Calculated properties

PBE predicts that MnCoPd2 intermetallic in Pmmm has a lattice parameter a of 2.768 Å, a b of 3.732 Å, a unit cell dimension c of 5.462 Å, a density ρ of 9.615 g/cm³, an average distance from each atom to its closest neighbor of 2.682 Å and a minimum first-shell distance around Mn of 2.711 Å. PBE predicts that CoNi3Si4 in Pm (+2% uniaxial strain along [010]) has a V/N of 12.1 Å^3/atom.